LDA run on SrPtGe3 (space group I4mm) finished: D(E) averaged from about 0.2 eV below to about 0.2 eV above E_F = 0.331 states/eV per atom
HSEsol run on Pb3As2O8 (space group C2/m), in the unit cell of Pb3P2O8 finished: calculated lowest direct bandgap = 4.509 eV
HSE06 run on K2MgCl2Br2 (space group I4/mmm) finished: calculated bandgap energy = 5.7 eV
PBEsol run on In6GaSb7 (space group R3) finished: ΔE_f = -0.1 eV per atom